1. initially bare Ge(100), with buckled dimers (p(2×2)), after adsorbing 3.1 Cl per nm², 1.28 nm² cell: r²SCAN+rVV10 (remark: from a provisional projection) mean Cl-Ge ICOHP (added Cl bonded to 1 Ge) -6.34 eV, mean Cl-Ge bond order ICOBI (added Cl bonded to 1 Ge) 0.89